Computed values

compound & symmetry & case & theory & remark & highest-frequency Γ mode without LO–TO splitting [cm^-1] \\
\hline
CsHO & Cmc21 & - & r2SCAN meta-GGA & without LO-TO splitting & 3626 \\
RbCO3 & No. 167 & in the CsCO3 lattice & r2SCAN meta-GGA & without LO-TO splitting & 1426 \\